Calculated properties

formula & symmetry & case & method & remark & result \\
\hline
Nb2CoPt & P4/mmm & - & DFT (PBEsol) & - & density of electronic states g(E) within roughly 0.4 eV on either side of the Fermi level 0.840 states/eV per atom \\
LaLu3Ni4Sn2 & Amm2 & - & DFT (PBEsol) & - & density of electronic states g(E) within roughly 0.4 eV on either side of the Fermi level 0.608 states/eV per atom; energy relative to the composition-weighted average of La$_2$Ni$_2$Sn and Lu$_2$Ni$_2$Sn in their P4/mbm forms 15.87 meV per atom \\
Ta$_5$CN$_4$ & P$\bar{6}$m2, #187 & tantalum-site tungsten (W$_\text{Ta}$) (site 3 of 3), 5% W substitution & r2SCAN+SOC & - & density of electronic states g(E) within roughly 0.4 eV on either side of the Fermi level 0.210 states/eV per atom \\
Ta$_4$NbW$_5$ & Cmmm, #65 & - & HSE06 hybrid DFT & - & density of electronic states g(E) within roughly 0.4 eV on either side of the Fermi level 0.600 states/eV per atom \\
NbW$_3$S$_7$Te & P3m1, #156 & neutral interstitial niobium (Nb$_\text{i}$), supercell of 36 atoms & BEEF-vdW & - & density of electronic states g(E) within roughly 0.4 eV on either side of the Fermi level 0.368 states/eV per atom \\
Au$_2$Ag$_7$ & P$\bar{3}$1m, #162 & gold-site nickel (Ni$_\text{Au}$), 16.7% Ni substitution & DFT (PBEsol) & doubtful & density of electronic states g(E) within roughly 0.4 eV on either side of the Fermi level 0.290 states/eV per atom \\
NpIr$_2$Si$_2$ & P4/nmm, #129 & - & optB88-vdW & not the ground state & density of electronic states g(E) within roughly 0.4 eV on either side of the Fermi level 1.446 states/eV per atom; DOS spin polarization near E$_F$ 63.79 %; maximum local spin moment 3.496 μ_B \\
CaCuO$_2$ & Cmmm, #65 & neutral vacancy on the copper sublattice (V$_\text{Cu}$) (10-fold site), supercell of 32 atoms & DFT-LDA & - & density of electronic states g(E) within roughly 0.4 eV on either side of the Fermi level 0.306 states/eV per atom \\
TlCuF$_3$ & I4/mcm, #140 & - & optB88-vdW & - & density of electronic states g(E) within roughly 0.4 eV on either side of the Fermi level 0.269 states/eV per atom \\
Ti$_2$Nb$_3$CN$_4$ & P$\bar{6}$m2, #187 & neutral vacancy on the nitrogen sublattice (V$_\text{N}$) (next to 3 Nb and 3 Ti), supercell of 40 atoms & DFT (PBEsol) & - & density of electronic states g(E) within roughly 0.4 eV on either side of the Fermi level 0.465 states/eV per atom \\
Pt$_9$AlSn$_2$ & P4/mmm, #123 & neutral aluminum-on-tin antisite defect (Al$_\text{Sn}$), supercell of 24 atoms & OFR2 & - & density of electronic states g(E) within roughly 0.4 eV on either side of the Fermi level 0.486 states/eV per atom \\
Ti$_6$AuAs$_2$ & P31m, #157 & - & r2SCAN meta-GGA & - & density of electronic states g(E) within roughly 0.4 eV on either side of the Fermi level 0.711 states/eV per atom \\